ilmenite-type LiNbO₃, neutral niobium-on-lithium antisite defect (Nb_Li), 40 atoms/cell
functional: DFT (PBEsol)
average displacement of first-nearest-neighbor atoms away from the defect site: -0.089 Å
displacement d_max of the most displaced host atom: 0.229 Å

Mn1 Pd1 (P4/mmm, no. 123), neutral manganese vacancy defect (Vac_Mn), 32 atoms/cell
functional: DFT (PBEsol)
average displacement of first-nearest-neighbor atoms away from the defect site: -0.018 Å
displacement d_max of the most displaced host atom: 0.021 Å